First-principles data

crystal; space group; theory; result
V2N; P42/mnm; GFN1-xTB (tight binding); lowest zone-center optical phonon frequency (negative if imaginary) -139.3 1/cm
La2PdZnSb2O2; P-4m2, No. 115; r2SCAN; density of states within about 0.2 eV of the Fermi energy 0.257 states/eV per atom